{"compound": "Y₂Ir₂Ga₃", "space_group": "#12", "method": "r2SCAN meta-GGA", "shear modulus G [GPa]": 49.5, "Young's modulus (Y) [GPa]": 130, "Poisson's ratio (μ)": 0.32, "mass density [g cm⁻³]": 9.72, "bulk modulus −V(∂P/∂V) [GPa]": 111, "AU": 1.1}
{"compound": "FePd₂", "space_group": "#71", "method": "r2SCAN meta-GGA", "shear modulus G [GPa]": 44.6, "Young's modulus (Y) [GPa]": 123, "Poisson's ratio (μ)": 0.38, "mass density [g cm⁻³]": 10.5, "bulk modulus −V(∂P/∂V) [GPa]": 169, "AU": 7.2}
{"compound": "Sc₂Pd₉Au", "space_group": "#123", "method": "r2SCAN meta-GGA", "shear modulus G [GPa]": 52.7, "Young's modulus (Y) [GPa]": 143, "Poisson's ratio (μ)": 0.35, "mass density [g cm⁻³]": 11, "bulk modulus −V(∂P/∂V) [GPa]": 164, "AU": 1.5}
{"compound": "YBiSe₃", "space_group": "#160", "method": "r2SCAN+rVV10", "shear modulus G [GPa]": 20.5, "Young's modulus (Y) [GPa]": 51.3, "Poisson's ratio (μ)": 0.25, "mass density [g cm⁻³]": 6.22, "bulk modulus −V(∂P/∂V) [GPa]": 32.3, "AU": 1.2}